At the r2SCAN level, 4H-SiC:Bi (P63mc, [Bi] = 1.0×10²¹ cm⁻³, 2.08% of Si sites) (uncharged dopants in a regular array, each on a quasi-cubic site next to 4 carbon atoms, r2SCAN lattice as before doping, 3m symmetry at the dopant, SOC ignored) (remark: not checked against measurements; another form is close in energy, and other methods may prefer it; its carriers are neither clearly free nor bound) shows a CBM weight on Bi of 5.9 % and an energy of the minority-spin conduction band edge relative to the majority-spin edge of 0.007 eV.